compound  space group  theory  vibrational free energy (50 K) [meV/atom]  vibrational free energy (100 K) [meV/atom]  vibrational free energy (200 K) [meV/atom]  vibrational free energy (298 K) [meV/atom]  vibrational free energy (600 K) [meV/atom]  vibrational free energy (1000 K) [meV/atom]
AgCuIn2S4  No. 82  r2SCAN  32  27  6  -26  -166  -410